First-principles data

At the DFT (PBEsol) level, the neutral Ni vacancy (V<sub>Ni</sub>) in Ni<sub>3</sub>Pt<sub>3</sub>Hf<sub>2</sub> (P6<sub>3</sub>/mmc, no. 194) (48 atoms per supercell, pure elements as reference) shows a defect formation energy of 1.71 eV.

According to SevenNet-l3i5 (machine-learned potential), the neutral O vacancy (V<sub>O</sub>) in In<sub>2</sub>Sc<sub>6</sub>O (Fm-3m, no. 225) (36 atoms per supercell, pure elements as reference) has a defect formation energy of 6.70 eV.